Calculated properties

orthorhombic Ba3Zn2Sn7 [Cmmm] was studied in DFT (r2SCAN), where its barium 5p occupation number per atom equals 6.0, its barium 5p band centre (filled states only, Fermi level at zero) equals -13.85 eV, its zinc 3d occupation number per atom equals 10, its zinc 3d band centre (filled states only, Fermi level at zero) equals -7.75 eV, its tin 5s occupation number per atom equals 1.7 and its tin 5s band centre (filled states only, Fermi level at zero) equals -7.12 eV.